{"formula": "amorphous In-Zn oxide (In:Zn = 1:5)", "case": "O atom (bonded to 3 Zn; to 1 In and 3 Zn without the defect; 1.64 Å from the defect) at interstitial H (charge -1; as a hydroxyl; nearest metals Zn at 2.3 Å, Zn at 2.3 Å, Zn at 2.5 Å, Zn at 2.5 Å and In at 2.6 Å)", "xc": "r2SCAN", "remark": "such values missed their lab check; a learned potential made the glass; it may ionize in a larger cell; metals trap two of the electrons, and in HSE06 such forms are almost never as stable as charge +1; the sign means little, as η is near 1", "C_Q (e²qQ/h) of ¹⁷O [MHz]": 3.23, "electric field gradient asymmetry parameter": 1}
{"formula": "diffusive transport of sulfur in the bulk of iridium", "xc": "rev-vdW-DF2", "remark": "the same calculation in r2SCAN missed its lab check", "diffusion activation energy Q, including any defect formation [eV]": 2.87}
{"formula": "4H-SiC", "sg": "P63mc", "case": "Al on Si's site next to B on C's site, 4H polytype, charge -1, spin 1/2, on the hexagonal site of Si and the quasi-cubic site of C, about Cs symmetry, nucleus: Si with 3 C at 1.89 to 1.90 Å and 1 B at 1.91 Å, 1.91 Å from the atom with the most spin", "xc": "r²SCAN on HSE06 geometries", "Voronoi spin population of the atom [electrons]": 0.010}
{"formula": "amorphous-phase In₂O₃", "case": "O atom (bonded to 4 In; to 3 In without the defect; 2.72 Å from the defect) at an O vacancy (charge 0; the missing O was bonded to 3 In; nearest metals In at 1.9 Å, In at 2.0 Å, In at 2.3 Å, In at 2.5 Å and In at 3.4 Å)", "xc": "r2SCAN", "remark": "not checked against measurements; a learned potential made the glass; it may ionize in a larger cell; includes a lasting rearrangement of the glass; with the core hole its sign may differ", "O 1s binding energy shift without final-state effects, relative to the O average in the defect-free film [eV]": -0.26, "change in the atom's initial-state O 1s binding energy on introducing the defect [eV]": -0.47}
{"formula": "elementary step H₂* → 2H* on Ru(0001) in the presence of 9.8 NH* per nm²", "case": "cell cross-section 1.02 nm^2", "xc": "r²SCAN+rVV10//rev-vdW-DF2", "remark": "not checked against measurements", "reaction energy for separately adsorbed reactants and products [eV]": -0.48}
{"formula": "amorphous In-Ga-Zn-O (In:Ga:Zn = 2:3:1)", "case": "Ga atom (bonded to 4 O; 2.56 Å from the defect) at interstitial H (charge +1; as a hydroxyl; nearest metals Zn at 2.5 Å, Ga at 2.6 Å, In at 2.6 Å, In at 2.7 Å and In at 2.7 Å)", "xc": "LAK on r²SCAN geometries", "remark": "such values missed their lab check; a learned potential made the glass", "⁷¹Ga quadrupole coupling constant (C_Q) [MHz]": -17.0}
{"formula": "zircon (ZrSiO₄)", "case": "hydrogen–lanthanum defect pair (Hᵢ–La_Zr), charge 0, atom: O with 1 Si at 1.60 Å, 1 Zr at 2.17 Å and 1 La at 2.30 Å, 2.3 Å from the defect", "xc": "r²SCAN ΔSCF", "remark": "such values missed their lab check", "EB(O 1s) − EB(O 1s, perfect crystal) [eV]": -0.39, "initial-state contribution to the O 1s core-level shift relative to the perfect crystal [eV]": -0.48, "screening contribution to the O 1s binding-energy shift with respect to the pristine crystal [eV]": 0.09}
{"formula": "non-crystalline In-Zn oxide of metal composition In:Zn = 2:1", "case": "Zn atom (bonded to 4 O; 2.84 Å from the defect) at an O vacancy holding two H (charge +2; as one H on metal and a hydroxyl; the missing O was bonded to 4 In; nearest metals In at 1.9 Å, In at 2.4 Å, In at 2.5 Å, In at 2.9 Å and Zn at 3.5 Å)", "xc": "r2SCAN", "remark": "such values missed their lab check; a learned potential made the glass", "QCC C_Q for Zn-67 [MHz]": 23.3, "electric field gradient asymmetry parameter": 0.63}
{"formula": "polar orthorhombic (Pca21) Hf0.5Zr0.5O2 with N on 3.12% of the anion sites and compensating vacancies on 1.56% of the O sites", "case": "(111) film at 0% biaxial strain, one quasi-random Hf16Zr16O61N2 cell, single domain, axis 1 the long one and 3 along the polarization as counted from fluorite", "xc": "r²SCAN+rVV10", "remark": "not checked against measurements", "elastic stiffness coefficient c11 (Voigt notation) [GPa]": 389, "elastic stiffness coefficient c22 (Voigt notation) [GPa]": 397, "elastic stiffness coefficient c33 (Voigt notation) [GPa]": 400, "elastic stiffness coefficient c23 (Voigt notation) [GPa]": 134, "elastic stiffness coefficient c13 (Voigt notation) [GPa]": 118, "elastic stiffness coefficient c12 (Voigt notation) [GPa]": 152}
{"formula": "β-Si₃N₄", "case": "vacancy–germanium defect pair (V_N–Ge_Si), charge +3, on the N site with 3 Si at 1.73 Å, atom: Si with 3 N at 1.66 Å, 2.4 Å from the defect", "xc": "PBEsol ΔSCF on r²SCAN geometries", "remark": "such values missed their lab check; the frozen core may make Si's shifts 10 to 20% too large", "EB(Si 2p) − EB(Si 2p, perfect crystal) [eV]": 2.03}
{"formula": "clean CuO(111)", "case": "reaction CuCl2(PMe3)2* + 2 H* (on O) → Cu vacancy holding 2 H + CuCl2(PMe3)2(g) at a top Cu atom (originally bonded to 3 O), 1.39 nm^2 surface supercell", "xc": "HSE06-D3(BJ)//r²SCAN+rVV10", "remark": "not checked against measurements; a state is an ion pair, not a neutral adsorbed molecule; a state may be metastable; an electron also moves, which the equation doesn't show; another spin state is close in energy; r2SCAN+rVV10 distorts this crystal's cell", "desorption energy (E_des) of the etch product [eV]": 2.20}
{"formula": "reaction HF* → F* + H* on Ru/Si-terminated CsCl-type RuSi(110) precovered with 14.4 F per nm²", "case": "cell cross-section 0.97 nm^2", "xc": "RPBE//rev-vdW-DF2", "remark": "the layer has a lower arrangement that the search missed; the surface itself rearranges; counts from the reactant's rearranged layer; the search may have missed a lower arrangement of the layer; may include a further rebuilding of the surface; the layer is metastable; it binds differently on the clean surface", "ΔETS relative to the clean surface (gas-phase reference for both) [eV]": 1.10}
{"formula": "Pbcn SnO₂ (001) slab model (α-PbO₂ prototype, 2 cation layers, no substrate)", "case": "hkl relative to a 4.7 Å × 5.7 Å × 5.2 Å cell, unpassivated", "xc": "PBEsol on r²SCAN+rVV10 geometries", "remark": "not checked against measurements", "E_rel of the parent bulk (ref. bulk rutile, P42/mnm) [meV per cation]": 42.4}
{"formula": "reaction 3 Mo(N(CH3)2)4(g) + SiH3N(CH3)2(g) → Mo3Si(s) + 8 HN(CH3)2(g) + 5 CH3NCH2(g)", "xc": "rev-vdW-DF2", "remark": "this method missed its lab check, putting depositions too far uphill", "reaction energy (electronic) [eV]": 0.00, "free energy of reaction, ΔGr, at 200 °C and a partial pressure of 1 bar for each gas [eV]": -6.76, "free energy of reaction, ΔGr, at 300 °C and a partial pressure of 1 bar for each gas [eV]": -8.13, "free energy of reaction, ΔGr, at 400 °C and a partial pressure of 1 bar for each gas [eV]": -9.48}
{"formula": "non-crystalline Ga-Zn oxide of metal composition Ga:Zn = 1:2", "case": "O atom (bonded to 2 Ga and 1 Zn; 3.69 Å from the defect) at interstitial H (charge +1; as a hydroxyl; nearest metals Ga at 2.2 Å, Ga at 2.4 Å, Zn at 2.5 Å, Zn at 2.7 Å and Zn at 2.9 Å)", "xc": "r2SCAN", "remark": "such values missed their lab check; a learned potential made the glass", "C_Q (e²qQ/h) of ¹⁷O [MHz]": 4.56, "electric field gradient asymmetry parameter": 0.64}
{"formula": "solid Os(C5Me5)H5", "case": "molecular crystal, space group P21212, 4 formula units per primitive cell", "xc": "rev-vdW-DF2", "remark": "this method missed its lab check on differences between like compounds", "ΔZPVE (solid → vapor) [kJ/mol]": -3.5}